Simulation summary

PbSn$_2$S$_2$Se(110) [Cmc2$_1$], film 17.0 angstroms in thickness by PET-MAD-S 1.6 (machine-learned potential) (remark: doubtful: the cells may differ in a second way, such as a distortion that only some of them made, so their differences needn't come from the stated change) → E$_{surf}$ 0.0 J/m^2